Simulation summary

crystal & space group & system & functional & remark & result \\
\hline
TaZnGaMg & I-4m2 & - & MACE-MPA-0 (machine-learned potential) & - & bulk modulus B$_0$ 111 GPa \\
hexagonal Co$_4$PtNi & #191 & under an applied pressure of 12 GPa & EAM (force field) & - & lowest zone-center optical phonon frequency (negative if imaginary) -103.5 1/cm \\
rhombohedral CaCdBr$_2$ & #166 & - & DFT-LDA & without LO-TO splitting & highest optical phonon frequency at Γ 252 1/cm \\
monoclinic Sc$_3$HF$_2$Br$_3$I$_3$ & #8 & - & rVV10 & doubtful & effective mass of electrons 1.02 m_0 \\
rhombohedral ZnAlPSe & #160 & - & PBEsol on HSE06 bands + SOC & - & isotropic average of the electron mobility at T = 300 K 199.1 cm²/Vs; 300 K electron mobility parallel to the basal plane 197.1 cm²/Vs; electron mobility along the c axis at 300 K 202.9 cm²/Vs; average electron mobility in the strained plane at 300 K 197.1 cm²/Vs; μ$_n$ (300 K, normal to strain plane) 202.9 cm²/Vs; 300 K hole mobility μ$_p$, avg. over crystal directions 91.71 cm²/Vs \\
rhombohedral Sc$_2$InAlN$_4$ & #160 & - & r2SCAN+rVV10 & - & average volume per atom 11 Å3/atom \\
Fe2SiGe & P4/mmm & - & DFT-LDA & - & E$_{form}$ -0.4 eV/atom \\
Pt3Ag & Cmmm & - & r2SCAN meta-GGA & - & computed band gap 0.0 eV \\
trigonal ordered MgS$_{0.5}$Te$_{0.5}$ & #156 & - & PBEsol on HSE06 bands + SOC & doubtful & hole mobility parallel to c at T = 300 K 1.336 cm²/Vs \\
orthorhombic Ag$_2$ZnSnS$_2$Se$_2$ & #42 & - & DFT (PBEsol) & - & lowest zone-center optical phonon frequency (negative if imaginary) 35.54 1/cm \\
orthorhombic In$_2$Ga$_3$BP$_6$ & #25 & same cell size and shape as In$_2$Ga$_3$BAs$_6$ & HSE06 hybrid DFT & - & computed min. direct gap 1.111 eV \\
rhombohedral InRhF$_6$ & #148 & - & PET-MAD-S 1.6+D3(BJ) (machine-learned potential) & - & elastic stiffness constant C$_{44}$ 46.34 GPa; Hill-averaged Poisson ratio 0.266; longitudinal acoustic velocity (polycrystalline average) 4.030 km s⁻¹; polycrystalline shear wave velocity 2.276 km s⁻¹; Debye temperature derived from elastic moduli 323.4 K \\
HfSn4Se9Te & P3m1 & - & rVV10 & - & average volume per atom 27 Å3/atom \\
trigonal ZrTi$_2$Se$_6$ & #164 & - & rVV10 & - & DOS within ~0.2 eV of E$_F$ 0.279 states/eV per atom \\
cubic SrAu$_4$Sb & #216 & - & mBEEF & - & DOS within ~0.2 eV of E$_F$ 0.334 states/eV per atom \\
rhombohedral Ir$_4$Cu$_3$ & #146 & - & HSE06 hybrid DFT & - & DOS within ~0.2 eV of E$_F$ 0.676 states/eV per atom; Voigt–Reuss–Hill shear modulus 109.8 GPa; E$_{VRH}$ 289.0 GPa; elastic stiffness constant C$_{11}$ 459.7 GPa; elastic stiffness constant C$_{12}$ 193.9 GPa; elastic stiffness constant C$_{13}$ 162.7 GPa \\